Simulation summary

BaCaSn (Pnma) by GW (G0W0 from r²SCAN) => calculated band gap E_g 0.75 eV
TiFeAl5 (P4/mmm) by r²SCAN (remark: metallic, and in good metals electrons carry most of the heat) => ratio of bulk modulus to shear modulus 1.41, speed of longitudinal sound waves 7.65 km s⁻¹, v_t 4.62 km s⁻¹, average acoustic velocity 5.10 km s⁻¹, Debye temperature 612 K, minimum lattice thermal conductivity 1.5 W/mK